Simulation summary

Crystal & Space group & Case & Method & Near-Fermi-level density of states (DOS, window half-width ≈ 0.2 eV) [states/eV per atom] \\
\hline
Mo & - & (110)-oriented film, ca. 9 Å thick & GGA-PBEsol & 0.962 \\
MgCd3 & Pm-3m & (111) surface, 10.3 Å film & GGA-PBE & 0.447 \\